First-principles data

PBEsol on HSE06 geometries run on alpha-quartz SiO2 in #154, complex formed by the sodium interstitial and a sulfur-on-oxygen substitution, charge 0, spin 1/2, about C1 symmetry, nucleus: Si with 3 O at 1.69 to 1.73 Å and 1 S at 2.24 Å, with the most spin finished: net unpaired spin inside the atomic Voronoi polyhedron = 0.568 electrons